Computed values

1. Ga2SSe2 in Cc: PBEsol electron effective mass m* 0.17 m_e
2. SrHfNbVO8 in Cm: PBEsol electron effective mass m* 1.37 m_e